Q: What does r²SCAN give for tetragonal V$_2$Fe$_4$SnGe (P4/mmm, tetragonal)?
A: The total magnetic moment per atom is 0.00 μB/atom.

Task: estimate the r²SCAN result for orthorhombic Sc$_2$Ta$_3$Ir$_5$ (Cmcm, orthorhombic).
Answer: total magnetic moment per atom 0.00 μB/atom

Task: estimate the r²SCAN result for In2WN4 (P4122).
Answer: total magnetic moment per atom 0.00 μB/atom

Q: What does r2SCAN+U+rVV10 give for orthorhombic SnV$_2$O$_5$ (Cmcm, orthorhombic)?
A: The total magnetic moment per atom is 0.00 μB/atom.

Task: estimate the r²SCAN result for orthorhombic VWSi$_2$ (Ibam, orthorhombic).
Answer: total magnetic moment per atom 0.00 μB/atom

Q: What does r²SCAN give for rhombohedral MgBeMo$_2$N$_4$ (R3m, rhombohedral)?
A: The total magnetic moment per atom is 0.00 μB/atom.

Task: estimate the r2SCAN+rVV10 result for Mg3O2S (Cmcm).
Answer: total magnetic moment per atom 0.00 μB/atom

Q: What does r²SCAN give for CuFeSe2 (P-42m)?
A: The total magnetic moment per atom is 0.00 μB/atom.

Q: What does HSE06 give for triclinic K$_8$Sr$_2$W$_4$ReO$_{20}$(AsO$_4$) (P1, triclinic)?
A: The total magnetic moment per atom is 0.00 μB/atom.

Task: estimate the r²SCAN result for hexagonal Th$_3$Co$_{13}$B$_2$ (P6/mmm, hexagonal) (remark: the magnetic order is undecided).
Answer: total magnetic moment per atom 0.77 μB/atom

Task: estimate the r2SCAN+U result for triclinic Cu$_3$NiO$_4$ (P$\bar{1}$, triclinic).
Answer: total magnetic moment per atom 0.12 μB/atom

Task: estimate the HSE06 result for trigonal ZnMnO$_2$ (P3m1, trigonal).
Answer: total magnetic moment per atom 0.00 μB/atom

Task: estimate the r²SCAN result for orthorhombic BaTiP$_2$ (Pnma, orthorhombic).
Answer: total magnetic moment per atom 0.00 μB/atom

Task: estimate the r2SCAN+rVV10 result for orthorhombic MgCoSb$_6$ (Pmmm, orthorhombic).
Answer: total magnetic moment per atom 0.00 μB/atom

Q: What does r²SCAN give for orthorhombic SiNH (Pmn2$_1$, orthorhombic)?
A: The total magnetic moment per atom is 0.00 μB/atom.

Task: estimate the r²SCAN result for monoclinic ZrB$_8$ (C2/m, monoclinic).
Answer: total magnetic moment per atom 0.00 μB/atom

Q: What does r2SCAN+rVV10 give for triclinic SbSiSe$_4$ (P$\bar{1}$, triclinic)?
A: The total magnetic moment per atom is 0.00 μB/atom.

Task: estimate the r²SCAN result for tetragonal Zr$_5$O$_3$ (I4/mmm, tetragonal).
Answer: total magnetic moment per atom 0.00 μB/atom

Q: What does optB86b-vdW give for monoclinic SnNbSe$_4$ (P2/m, monoclinic)?
A: The total magnetic moment per atom is 0.00 μB/atom.

Q: What does r²SCAN give for MnFe3PdB4 (P42mc)?
A: The total magnetic moment per atom is 0.00 μB/atom.

Task: estimate the r2SCAN+rVV10 result for triclinic Li$_2$C$_2$O$_4$·8H$_2$O (P$\bar{1}$, triclinic).
Answer: total magnetic moment per atom 0.00 μB/atom

Task: estimate the r²SCAN result for Ba2SnMo2N4 (P-1).
Answer: total magnetic moment per atom 0.00 μB/atom

Task: estimate the r²SCAN result for Ba2ScInSe5 (Cmc21).
Answer: total magnetic moment per atom 0.00 μB/atom

Task: estimate the r2SCAN+rVV10 result for HgBeTe₂ (Pna2₁).
Answer: total magnetic moment per atom 0.00 μB/atom